Calculated properties

Within r2SCAN+rVV10, the (100) surface of Zn2Sn2As3P (C2) (remark: may be polar) is found to have a surface energy of 1.09 J/m2.
The (110) facet of G-phase MnAl$_{12}$ was studied in r²SCAN, where its surface energy equals 1.28 J/m2.
The (12$\bar{3}$2) facet of Sn$_{4}$O$_{3}$S (R3) was studied in r2SCAN+rVV10, where its surface energy equals 0.41 J/m2.
The (102) facet of YMg$_{2}$Si$_{2}$ (P4/mmm) was studied in r²SCAN, where its surface energy equals 1.11 J/m2.
The (201) facet of post-titanite CaGe$_{2}$O$_{5}$ was studied in r²SCAN, where its surface energy equals 1.08 J/m2.
Within r2SCAN+rVV10, the (01$\bar{1}$5) facet of PbBi$_{8}$Sb$_{4}$As$_{3}$ (R3m) is found to have a surface energy of 0.44 J/m2.
The (01-12) surface of MgAl3 (P3m1) was studied in r²SCAN, where its surface energy equals 0.86 J/m2.
The (110) surface of Tc5Si3 (I4/mcm) was studied in r²SCAN, where its surface energy equals 2.32 J/m2.
Within r²SCAN, the (111) facet of ScCo$_{4}$Cd (F$\bar{4}$3m) is found to have a surface energy of 1.94 J/m2.
The (107) facet of Cs$_{3}$CuZnTe$_{2}$I$_{2}$ (I$\bar{4}$m2) was studied in r²SCAN, where its surface energy equals 0.16 J/m2.
The (102) surface of LiBe2InTe4 (I-4) was studied in r2SCAN+rVV10, where its surface energy equals 0.48 J/m2.
The (130) facet of MgIn (I4$_{1}$/a) was studied in r²SCAN, where its surface energy equals 0.52 J/m2.